Simulation summary

formula; case; theory; remark; zero-point-corrected log10 of the reverse reaction rate in s⁻¹ at 125 °C; zero-point-corrected log10 of the reverse reaction rate in s⁻¹ at 400 °C
C DB backed by three Si atoms near the interface of SiO2 with the polar faces of 4H-SiC, interface model 3; 0.7 Å into the 4H-SiC from interface 2, the C face, (000-1), of 4H-SiC against SiO2, total charge +1, reaction: C-H → bare C + H in a nearby bond; HSE06 + transition-state theory with a kT/h prefactor; "one path at one site in one model; the bonds that change differ from those named; the products have a lower arrangement; this method missed its lab check"; 4.7; 8.3
Si dangling bond (back-bonded to two Ge and one O) near the HfO2/SiO2/Si0.75Ge0.25(001) interface with Si0.75Ge0.25 strained to Si; 0.4 Å into the Si0.75Ge0.25 from interface 4, the lower (001) face of Si0.75Ge0.25 against SiO2, total charge 0, reaction: Si• + HF → Si-F + H; LC-ωPBE + transition-state theory with a kT/h prefactor; "one path at one site in one model; the released atom ends up bonded, not free; an end point may not be fully relaxed; more than one step, with one saddle converged; not checked against measurements"; -21.2; -7.0
As3≡Ga• dangling bond near the Al2O3/In0.5Ga0.5As(110) interface; 1.2 Å into the In0.5Ga0.5As from interface 1, the upper (110) face of In0.5Ga0.5As against Al2O3, total charge 0, reaction: Ga• + H2O → Ga-OH + H; r²SCAN+rVV10 + transition-state theory with a kT/h prefactor; "one path at one site in one model; the released atom ends up bonded, not free; a carrier stays in the bands, so the reacting atoms have another charge; not checked against measurements"; 0.4; 5.8
N3≡Ga• dangling bond near the SiO2/Al0.25Ga0.75N polar-face interfaces; 0.6 Å into the Al0.25Ga0.75N from interface 1, the metal face, (0001), of Al0.25Ga0.75N against SiO2, total charge 0, reaction: among the atoms of Ga• + HCl, a step that breaks Ga-Cl, Ga-H, Ga-O and Cl-H and forms Al-Cl and O-H; r²SCAN + transition-state theory with a kT/h prefactor; "one path at one site in one model; a more direct path may be much lower; may include a change elsewhere in the stack; not checked against measurements"; 2.7; 7.1
Si dangling bond back-bonded to two O and one Ge near the SiO2/Ge(001) interface; 1.1 Å into the amorphous SiO2 from interface 2, total charge 0, reaction: Si• + HCl → Si-Cl + H; HSE06 + transition-state theory with a kT/h prefactor; "one path at one site in one model; the products have a lower arrangement; not checked against measurements"; 9.7; 11.3
near-interface trivalent germanium (two Ge back bonds, one O back bond), HfO2 on Ge(001); 0.4 Å into the Ge from interface 2, the lower (001) face of Ge against HfO2, total charge 0, reaction: Ge-H + H′2 → Ge-H′ + HH′; r²SCAN+rVV10 + transition-state theory with a kT/h prefactor; "one path at one site in one model; an end point may not be fully relaxed; more than one step, with one saddle converged; not checked against measurements"; 5.7; 8.9